HSE06 on r²SCAN+rVV10 geometries run on a free-standing (100) film of 8 cation layers cut from tetragonal (P42/nmc) Hf0.5Zr0.5O2, indexed on a 3.6 × 3.6 × 5.2 Å cell, Hf and Zr in alternate planes, with 1 HF taken up on each face per 37 Å² cell (remark: not checked against measurements; the bare film is only metastable; it may have no barrier to the lower form; only metastable) finished: ΔE_ads per HF vs. the bare slab (exothermic if negative) = -2.739 eV
LDA on r²SCAN+rVV10 geometries run on unsupported 8-cation-layer (011) slab cleaved from ferroelectric o-HfO2 (Pca21), polar axis along c, under -1.5% biaxial strain, 1 OH⁻ adsorbed on the positive surface and 1 H⁺ on the negative surface per 36 Å² cell (remark: not checked against measurements; the bare film is only metastable) finished: energy of reaction of the pristine film with H2O, per charge pair formed on its faces (negative if exothermic) = -4.059 eV
HSE06 on r²SCAN+rVV10 geometries run on unsupported 2-cation-layer (010) slab cleaved from ferroelectric o-ZrO2 (Pca21), polar axis along c, 2 H2O adsorbed on each surface per 27 Å² cell (remark: the same calculation in r2SCAN+rVV10 missed its lab check; the bare film is only metastable) finished: ΔE_ads per H2O vs. the bare slab (exothermic if negative) = -1.360 eV